1. Na3Ag2Te2I [R-3m]: r2SCAN+rVV10 bulk modulus 27 GPa
2. Na2AuAs (sodium gold arsenide) [P4_1]: r2SCAN volume 23 Å3/atom
3. CsCl-type TlCl: HSEsol calculated smallest direct gap 2.58 eV, theoretical density 7.35 g cm⁻³, signed distance to the hull of all other phases (positive above) 9 meV atom⁻¹; vs observed: smallest direct gap 3.42 eV, density 7.018 g/cm³ (298 K)
4. CsSbClF3 [I-42m]: r2SCAN+rVV10 bulk modulus 20 GPa
5. LiGdCl4 (lithium gadolinium chloride) [I4_1/a]: r2SCAN+rVV10 net spin moment 1.2 Bohr magnetons per atom
6. FeSbO4 [Cmm2]: r2SCAN+U calculated band gap Eg 2.0 eV
7. Zr-Pt-Al compound ZrPtAl [Pnma]: r2SCAN theoretical density 9.79 g cm⁻³, atomization energy per atom 6.12 eV per atom, density of states at the Fermi level 0.503 per eV per atom
8. Li5Ni3N3 (lithium nickel nitride) [P-62m]: r2SCAN bulk modulus 83 GPa
9. NiCs3GeO5 [Cm]: r2SCAN+U formation energy -1.6 eV per atom
10. PaN2 (protactinium nitride) [P1]: r2SCAN theoretical density 10.72 g cm⁻³, atomization energy per atom 6.95 eV per atom
11. UB2N [R-3m]: the learned potential PET-OMATPES ΔE_MLIP (lowest alternative structure found minus the crystal, both MLIP-relaxed only) 6 meV atom⁻¹
12. HgAu2S2 (mercury gold sulfide) [P4_1]: r2SCAN+rVV10 net spin moment 0.0 Bohr magnetons per atom
13. Cs2Zn3S4 (cesium zinc sulfide) [P2/c]: HSE06 calculated band gap Eg 3.9 eV
14. Mo2BP [Amm2]: r2SCAN volume 12 Å3/atom
15. Sr2BeN2 (strontium beryllium nitride) [C2/m]: r2SCAN volume 18 Å3/atom
16. Zr2MoO4(PO4)2 [C2/c]: r2SCAN+U volume 17 Å3/atom